Simulation summary

SrCu3 [R-3m]
functional: DFT-r2SCAN
volume: 19.8 Å³/atom

alpha-magnesium sesquicarbide
functional: DFT-HSE06
theoretical smallest direct gap: 3.522 eV

trigonal MoPt$_2$Au$_2$ [P$\bar{3}$m1, No. 164]
functional: DFT-r2SCAN
volume: 16.2 Å³/atom

monoclinic KTlCu$_2$Br$_2$Cl$_2$ [C2, No. 5]
functional: DFT (LDA)
formation energy: -0.98 eV/atom